Calculated properties

Task: estimate the PBE0-D3(BJ)//ωB97X-D3(BJ) result for the vapor-phase elimination of atomic F from CF3CH2OH to give CF2CH2OH (parent molecule: 2,2,2-trifluoroethanol) (remark: not checked against measurements).
Answer: D_0 5.26 eV

Q: What does PBE0-D3(BJ) give for the gas-phase reaction Ta((CH3)3CN)(N(CH3)2)3 → Ta((CH3)3CN)(N(CH3)2)2 + N(CH3)2 (remark: not checked against measurements)?
A: The Δ_rH(298 K) is 369.6 kJ mol⁻¹ and the Δ_rS(298 K, 1 bar) is 214 J/(mol K).

Q: What does r2SCAN with semicore states give for an In atom (bonded to 5 O at 2.04 to 2.61 Å) in amorphous InGaZnO4 of low density (4.75 g/cm³) (defect-free, quenched sample 4) (remark: such values missed their lab check, which had only other elements; a learned potential made the glass)?
A: The quadrupole coupling constant C_Q of ¹¹⁵In is -246 MHz.

Task: estimate the HISS result for a substitutional silicon defect (Si_C) near the SiO2-on-SiC interface (4H polytype, (11-20) plane) (0.3 Å into the 4H-SiC from interface 2, at a site bonded to 1 O + 3 Si) (remark: one site in one model; includes a wider rearrangement of the stack; its depth differs with its charge; the same calculation in HSE06 missed its lab check).
Answer: effective correlation energy U for defect charge q = +1 0.00 eV, effective correlation energy U for defect charge q = 0 2.90 eV and effective correlation energy U for defect charge q = -1 -1.43 eV

Task: estimate the r2SCAN+rVV10//rev-vdW-DF2 result for Ir(CO)* → Ir* + CO* on the Al/Ir-terminated (110) surface of IrAl (remark: this method puts whole depositions too far uphill).
Answer: reaction energy with each species adsorbed separately 0.14 eV

Q: What does optB88-vdW//rev-vdW-DF2 give for the surface reaction CH3C(CH2)CHC(CH3)CH2O(ads) + O(ads) → CH3C(CH)CHC(CH3)CH2O(ads) + OH(ads) on Ru(0001) (remark: not checked against measurements)?
A: The reaction energy with each species adsorbed separately is 0.23 eV.

Task: estimate the LDA result for a superlattice built from repeated rutile TiO2/SnO2 (110) bilayers (1 and 1 cation planes in turn, stress-free, space group Pm, the ideal rutile cell's axes a ≤ b, single domain at 0 K and fixed strain) (remark: the same calculation in r2SCAN+rVV10 missed its lab check; the cell is polar, so this may be a frozen ferroelectric's response; undoped rutile TiO2 comes out much too soft).
Answer: directionally averaged static relative permittivity ε_r 54.8, cross-plane static dielectric constant κ 23.7, total (electronic + ionic) dielectric constant along a 23.9, total (electronic + ionic) dielectric constant along b 23.9 and c-axis static κ 117

Q: What does LAK on r2SCAN geometries give for a Zn atom (bonded to 4 O at 1.96 to 2.01 Å) in amorphous ternary oxide containing indium and zinc in a mole ratio of 1 to 5 (quenched structure 2, no defects) (remark: such values missed their lab check; a learned potential made the glass; the sign means little, as η is near 1)?
A: The zinc-67 quadrupolar coupling C_Q is 15.3 MHz.

Q: What does ωB97M-V/SMD//B3LYP-D4 give for the third intermediate in the aqueous cleavage of the Si-O bond of SiF3-OSi(OH)2F (a cluster model of SiO2) by HF (3 further explicit waters, etchant at 1 mol/L, associative path; at this point: adduct)?
A: The Si–O(leaving group) Wiberg bond index is 0.38, the intrinsic atomic orbital partial charge on the central silicon atom is 2.01 e and the IAO charge on the leaving O is -0.86 e.

Q: What does r2SCAN+rVV10 give for the reaction O-Co(C5H5)* + H2O + H2O → O-Co(OH)* + CpH + H2O (co-reactant's ligand exchange; following O-H* + CoCp2 → O-Co(C5H5)* + CpH; the grafted Co is bonded to one O and one OH of the surface) on α-cristobalite SiO2(101) terminated by 4.9 non-geminal single silanol groups per nm² (1.63 nm² surface cell) (remark: this method missed its lab check on barriers; a spin crossing wasn't calculated; the reference surface isn't in its lowest form; the reference surface relaxed to a lower form)?
A: The transition-state energy relative to the adsorbed state is 1.28 eV, the transition state energy with respect to the isolated reactants is -0.30 eV, the reverse activation energy from the adsorbed products is 0.84 eV and the E_a,overall incl. desorption (largest energy increase from any state to a later one) is 2.13 eV.

Task: estimate the rev-vdW-DF2 result for Pd_Se in free-standing monolayer 2H-MoSe2 (remark: such values missed their lab check).
Answer: E(0/-1) - E_VBM 1.57 eV, E_CBM - E(0/-1) -0.07 eV and CTL (0/-1) w.r.t. vacuum -3.97 eV

Q: What does transition-state theory on rev-vdW-DF2//r2SCAN+rVV10 give for MoCl5 adsorbed on a full inhibitor layer of bis(dimethylamino)dimethylsilane (bound by SiMe2(NMe2)2 + H* → SiC4H12N* + C2H7N; 1.4 per nm²), less one molecule per cell, on Cu2O(100) with 5.6 bridging OH per nm² (a model of copper's native oxide) (1.43 nm² cell) (remark: not checked against measurements; with estimated vibrations)?
A: The k_B T² d ln k_des/dT for molecular desorption at 400 °C is 2.17 eV, the log10(k_des/s⁻¹) for molecular desorption at 250 °C is -4.0, the log10(k_des/s⁻¹) for molecular desorption at 400 °C is 0.7 and the log10(k_des/s⁻¹) for molecular desorption at 550 °C is 3.6.

Q: What does LAK on r2SCAN geometries give for an O atom (bonded to 3 In; 3.19 Å from the defect) at interstitial H (charge -1; as a hydroxyl; nearest metals Zn at 2.5 Å, In at 2.6 Å, In at 2.7 Å, In at 3.4 Å and In at 3.6 Å) in In-Ga-Zn oxide (amorphous, 10:1:1 metal atomic ratio) (remark: such values missed their lab check; a learned potential made the glass; it may ionize in a larger cell; metals trap two of the electrons, and in HSE06 such forms are almost never as stable as charge +1; includes a lasting rearrangement of the glass)?
A: The ¹⁷O quadrupole coupling constant (C_Q) is 4.39 MHz.

Task: estimate the rev-vdW-DF2 with spin-orbit coupling result for a 5-layer stack of MoS2 in AbA BcB AbA BcB CaC stacking (sites lettered from the bottom, anions in capitals) (remark: not checked against measurements).
Answer: calculated band gap 0.9 eV

Task: estimate the r2SCAN-D4//ωB97X-D3(BJ) result for the Br-loss channel forming IrCl⁻ in DEA to gaseous IrClBr (remark: not checked against measurements; a ground state's spin is unsure).
Answer: thermodynamic energy threshold E_thr at 0 K 1.74 eV

Q: What does r2SCAN+rVV10 with PBEsol's Born charges and ε∞ give for TiO2:Al (rutile, 2 Al_Ti + 1 V_O in 8 f.u.) (lowest-energy config. found, (110) film, -1% biaxial strain, SG Cm, ideal rutile axes a ≤ b, single-domain, 0 K, const. strain) (remark: this method missed its lab check; undoped rutile TiO2 comes out much too soft)?
A: The smallest principal component of the static permittivity tensor is 23.3, the middle eigenvalue of the static dielectric tensor is 26.7 and the static dielectric constant κ along the highest-permittivity principal axis is 47.1.

Q: What does r2SCAN + Kubo-Greenwood on PBEsol geometries give for chemical (antisite) disorder in HfAl (Cmcm) (chemical long-range order 0.75 on a scale from 0 for random to 1 for ordered, stationary atoms, mean over directions) (remark: not checked against measurements; a cell changed shape, which a film might not allow)?
A: The residual electrical resistivity is 162 μΩ-cm.

Task: estimate the ωB97X-D3(BJ) result for the exchange reaction GaF3(g) + Al(CH3)3(g) → Ga(CH3)F2(g) + Al(CH3)2F(g).
Answer: entropy change of the reaction at 298 K and 1 bar 20.3 J/(mol K) and zero-point energy correction to the reaction enthalpy 3.4 kJ mol⁻¹

Task: estimate the B2GP-PLYP-D3(BJ)//ωB97X-D3(BJ) result for the electron-induced loss of a singly charged chlorine cation from gas-phase TeCl2 leaving neutral TeCl and 2 free electrons (remark: not checked against measurements).
Answer: thermodynamic energy threshold E_thr at 0 K 15.35 eV

Q: What does r2SCAN give for wurtzite GaN doped with 33.3% Gd on the cation sites ((0001)-oriented film at +2% biaxial strain, single Ga32Gd16N48 special quasirandom structure, monodomain) (remark: the same calculation in r2SCAN+rVV10 missed its lab check)?
A: The clamped-film piezoelectric coefficient d33,f along the film normal is 8.92 pm/V.

Task: estimate the PBEsol (partly with r2SCAN force constants) + T-matrix and Boltzmann transport result for Ta on Al's site in α-Al2O3 (R-3c) (charge +2, no free-carrier scattering, averaged over directions) (remark: the same calculation in r2SCAN missed its lab check on dopants that give free carriers; the defect's scattering is probably a little low; may not be converged in the phonon mesh).
Answer: number density of defects degrading the 300 K lattice thermal conductivity by 10% 1.3e+19 cm⁻³ and number density of defects degrading the 300 K lattice thermal conductivity by 50% 2.3e+20 cm⁻³

Q: What does r2SCAN give for an O atom (bonded to 3 In and 1 Zn; 3.25 Å from the defect) at an O vacancy holding one H (charge -1; as H on metal; the missing O was bonded to 2 In and 1 Zn; nearest metals Ga at 1.1 Å, Zn at 1.8 Å, Zn at 2.0 Å, In at 3.3 Å and Zn at 3.4 Å) in amorphous In-Ga-Zn oxide (In:Ga:Zn = 3:1:1) (remark: such values missed their lab check; a learned potential made the glass; it may ionize in a larger cell; metals trap two of the electrons, and in HSE06 such forms are almost never as stable as charge +1; the sign means little, as η is near 1)?
A: The ¹⁷O quadrupole coupling constant (C_Q) is 1.18 MHz and the asymmetry parameter of the nuclear quadrupole interaction is 0.91.

Task: estimate the r2SCAN+rVV10 result for a substrate-free ZrO2 film 3 cation layers thick, cut parallel to the (101) plane of the tetragonal P42/nmc crystal (Miller indices referred to a 3.6 × 3.6 × 5.2 Å cell, 4 H2O adsorbed per 45 Å² surface cell on each side) (remark: not checked against measurements).
Answer: cation-plane spacing d(1–2), numbered from the outermost plane, mean of top and bottom 3.003 Å

Q: What does r2SCAN+rVV10 give for the band of the bend of SiH bonded to three C (8 modes per cell) at the reacting site before the step Si-H* + SiMe3(NMe2) → Si-SiMe3* + HNMe2 on (0001) face of 4H-SiC with each surface silicon capped by a single hydrogen atom (cell area 1.0 nm²)?
A: The ν̃_harm of the band's lowest-wavenumber component is 776 cm^-1 and the maximum harmonic wavenumber among the band's modes is 808 cm^-1.

Q: What does LDA give for polar orthorhombic (Pca21) HfO2 with W on 12.5% of the cation sites and compensating vacancies on 6.25% of the cation sites (stress-free, one quasi-random Hf26W4O64 cell) (remark: not checked against measurements; uncertain, as one strain is very soft)?
A: The B_H is 165 GPa and the shear modulus (Voigt–Reuss–Hill average) is 92 GPa.

Task: estimate the transition-state theory on HSE06-D3(BJ)//r2SCAN+rVV10 result for the reaction Si-H* + MoO2Br2 → Si-(MoO2Br2·H)* on Si(100)-(2×1), with one H on each dimer atom (1.18 nm² cell, gas at 10 Pa) (remark: r2SCAN+rVV10 missed its lab check on sticking probabilities; the product can fall back, so it assumes a further step that takes 1 s; with estimated vibrations).
Answer: log10 of the net turnover frequency in s⁻¹ at 150 °C, neglecting competing reactions -3.8, log10 of the net turnover frequency in s⁻¹ at 250 °C, neglecting competing reactions -5.6, log10 of the net turnover frequency in s⁻¹ at 350 °C, neglecting competing reactions -6.9 and log10 of the net turnover frequency in s⁻¹ at 450 °C, neglecting competing reactions -7.8

Q: What does r2SCAN-D4//ωB97X-D3(BJ) give for the electron-induced loss of a singly charged oxygen cation from gas-phase ReO(NH2) leaving neutral Re(NH2) and 2 free electrons (remark: not checked against measurements)?
A: The thermodynamic energy threshold E_thr at 0 K is 20.92 eV.

Task: estimate the ωB97X-D3(BJ) result for the product complex of the gas-phase abstraction Pt(CH3)2(cod) + OH → Pt(CH2)(CH3)(cod) + H2O (doublet; cod: 1,5-cyclooctadiene).
Answer: entropy with respect to the infinitely separated reactants (298 K, 1 bar) -107.7 J/(mol K), net charge of the first reactant fragment from Hirshfeld population analysis 0.17 e and net spin population on the first reactant fragment 0.98

Task: estimate the harmonic transition-state theory on optB88-vdW//rev-vdW-DF2 result for the dissociation of adsorbed ZnCl2 into adsorbed ZnCl and Cl on Zn-precovered Rh(111) (11.9 Zn atoms per nm²) (surface cell area 1.01 nm²) (remark: the same calculation in rev-vdW-DF2 missed its lab check on clean surfaces' barriers; the surface itself rearranges; an adsorbed state may be short-lived).
Answer: log10 k_f(200 °C) in s⁻¹ 12.2, log10 k_f(300 °C) in s⁻¹ 12.2 and log10 k_f(400 °C) in s⁻¹ 12.2

Task: estimate the binary-encounter-Bethe (BEB) theory on Hartree-Fock orbitals with an ωB97M-V threshold result for gaseous GeHI2 (name: diiodogermyl radical) (remark: not checked against measurements).
Answer: electron-impact TICS at 10 eV 0.253 Å², electron-impact TICS at 12 eV 1.59 Å², electron-impact TICS at 15 eV 4.45 Å², electron-impact TICS at 20 eV 8.17 Å², electron-impact TICS at 30 eV 12.2 Å² and electron-impact TICS at 50 eV 14.3 Å²

Q: What does harmonic transition-state theory on r2SCAN+rVV10//rev-vdW-DF2 give for the elementary step cyclo[C(CH2CH3)CH2CH2CH2CH]_ads → cyclo[C(CH2CH3)CH2CH2CHCH]_ads + H_ads at the Si-terminated CoSi2(111) surface (remark: the same calculation in rev-vdW-DF2 missed its lab check on barriers)?
A: The log10 k_f(200 °C) in s⁻¹ is 5.4, the log10 k_f(300 °C) in s⁻¹ is 6.6, the log10 k_f(400 °C) in s⁻¹ is 7.4, the log10 of the site-normalized backward rate constant in s⁻¹ at unit coverages, 300 °C is 3.9 and the log10 of the reaction probability per gas-surface collision at 300 °C is -4.0.

Task: estimate the r2SCAN+rVV10 result for one NH3 molecule in amorphous carbon hydrogenated to 36 at.% H (model composition C96H54) (at rest in the lowest-energy site of one cell, centered 2.6 Å from the nearest atom of the pristine glass, shortest H–H contact 2.43 Å) (remark: the glass is a bond-switching model; for the intact gas, which may also react with the glass).
Answer: harmonic vibrational frequency of the guest's highest mode with the glass atoms frozen 3530 cm^-1, 2nd largest harmonic wavenumber of the guest species with the host immobilized 3510 cm^-1, 3rd highest harmonic vibrational wavenumber of the guest in the rigid glass 3390 cm^-1, 4th highest harmonic vibrational wavenumber of the guest in the rigid glass 1640 cm^-1, 5th highest harmonic vibrational wavenumber of the guest in the rigid glass 1630 cm^-1 and 6th highest harmonic vibrational wavenumber of the guest in the rigid glass 1050 cm^-1